First-principles data

At the DFT (r2SCAN) level, ScZnInSn (space group #47) shows a field gradient Vzz (Sn) of 19.7 ×10²¹ V/m² and a field gradient's asymmetry (Sn) of 0.19.

According to DFT (r2SCAN), FeRh4Ga5 (space group #123) has a mean Bader basin volume (Fe) of 12.3 Å³, a mean Bader basin volume (Rh) of 16.2 Å³ and a mean Bader basin volume (Ga) of 11.3 Å³.

According to DFT (r2SCAN), perovskite KMgF3 (space group #221) has a distance to the next valence band of 0.00 eV.

At the DFT (r2SCAN) level, Sr4Mg3Al (space group #123) shows a shear modulus of 14.8 GPa, a Young's modulus of 36.6 GPa, a Poisson ratio of 0.23, a density of 2.65 g/cm³, a hydrostatic bulk modulus of 22.9 GPa and a universal anisotropy index of 2.0.

According to DFT (r2SCAN), Ca3Ga4Ge6 (space group #12) has a mean Bader charge (Ca) of 1.40 e, a mean Bader charge (Ga) of 0.09 e and a mean Bader charge (Ge) of -0.76 e.

According to DFT (r2SCAN), Ru4Al3Si (space group #166) has a resistivity times mean free path along worst axis of 8.28 ×10⁻¹⁶ Ω m².

According to DFT (r2SCAN), SrAgPuS3 (space group #63) has a nearest neighbours (Ag–S) of 2.50 Å, a nearest neighbours (Pu–S) of 2.84 Å and a nearest neighbours (Sr–S) of 2.98 Å.

According to r2SCAN+rVV10 shifted to the HSE06 gap, PtC2N2H8Cl2 (space group P-1) has a refractive index at 589 nm (at 53° from b) of 1.87, a refractive index at 589 nm (at 47° from c) of 1.89 and a refractive index at 589 nm (at 39° from a) of 1.92.